Pt2Ni4AlGe5 [#139] by HSE06 -> E_form -0.2 eV/atom
SnBi4S7 [#164] by rVV10 -> lowest optical-branch frequency at the BZ center (negative for an imaginary mode) 17.82 cm⁻¹
W2Cr3Fe [Amm2] by MACE-MPA-0 (machine-learned potential) -> E_form 0.1 eV/atom
RbIF6 [#166] by optB88-vdW -> orientationally averaged effective hole mass (harmonic average) 2.728 mₑ, elastic stiffness constant C11 57.03 GPa, elastic stiffness constant C12 22.68 GPa, elastic stiffness constant C13 7.40 GPa, elastic stiffness constant C33 43.29 GPa
delta-WN [#187], biaxially strained by -1% in the (10-10) plane by PBEsol (remark: without LO-TO splitting) -> ω_max(Γ) 503 cm⁻¹
Ag2CO3 [P21/m], +1.5% shear strain between [001] and [010] by HSE06 (remark: without LO-TO splitting) -> ω_max(Γ) 1561 cm⁻¹
FePdPt2 [#123], uniaxial [110] strain of -1.5% by EAM (force field) -> lowest optical-branch frequency at the BZ center (negative for an imaginary mode) 109.3 cm⁻¹
Hg2Zn2STe3 [#6] by Stillinger-Weber (force field) -> lowest optical-branch frequency at the BZ center (negative for an imaginary mode) 32.04 cm⁻¹
Cd3ZnSe4 [P-4m2] by PET-MAD-S 1.6 (machine-learned potential) -> elastic stiffness constant C44 25.94 GPa, Poisson's ratio from the Hill-averaged bulk and shear moduli 0.336, longitudinal sound velocity v_l (polycrystalline) 3.723 km/s, aggregate shear-wave velocity V_S 1.849 km/s, elastic Debye temperature θ_D 205.4 K
La3ScO6 [#148] by HSE06 -> calculated bandgap energy 5.6 eV
La3Y3InGa2Ge3 [#5], biaxially strained by -3% in the (001) plane by PET-OMat-S (machine-learned potential) -> E(ε) − E(0) 20.27 meV/atom, half-trace of the in-plane stress tensor (compression negative) -4.318 GPa
CsScSe2 [#160] by PBEsol -> lowest optical-branch frequency at the BZ center (negative for an imaginary mode) 62.11 cm⁻¹
antiperovskite Ca3AuN by HSE12s -> near-Fermi-level density of states (DOS, window half-width ≈ 0.2 eV) 0.459 states/eV per atom
tetragonal PbTiO3, uniaxial [100] strain of -3.6% by PBEsol on HSE06 bands + SOC -> orientation-averaged mobility of holes at 300 K 55.30 cm²/(V s), hole mobility parallel to the applied stress at 300 K 65.13 cm²/(V s), mean hole mobility transverse to the applied stress at 300 K 50.38 cm²/(V s)
SrPt3P [P4mm] by PET-MAD-S 1.6 (machine-learned potential) -> compression modulus 135 GPa
MnZnGe [#139] by HSE06 -> calculated bandgap energy 0.0 eV
Mg2LaHgP3 [P63/mmc], +2.4% uniaxial strain along [11-20] by LDA -> E(ε) − E(0) 3.635 meV/atom, longitudinal stress in uniaxial tension (+) or compression (−) 2.390 GPa
CrRh3 [#221] by r2SCAN -> volume 14 Å³ per atom
GaBrCl2 [#1], in the unit cell of InBrCl2 by r²SCAN+D3(BJ) -> lowest optical-branch frequency at the BZ center (negative for an imaginary mode) 60.55 cm⁻¹
Hf3NbCN3 [Immm] by r2SCAN -> volume 12 Å³ per atom
ScAg2Ga [#123] by PET-OMAD-S (machine-learned potential) -> E_form -0.2 eV/atom
BaMgPH [#186] by WC (remark: without LO-TO splitting) -> ω_max(Γ) 1132 cm⁻¹
CaMgY4O8 [#38] by PBEsol (remark: doubtful: the cell and its end members may not have kept one structure) -> excess enthalpy over a mechanical mixture of Cmcm CaY2O4 and Cmcm MgY2O4 2.548 meV/atom
RbLi2Sb [#166] by WC -> elastic stiffness constant C13 1.35 GPa, elastic stiffness constant C33 26.60 GPa, elastic stiffness constant C44 5.86 GPa, Poisson's ratio from the Hill-averaged bulk and shear moduli 0.195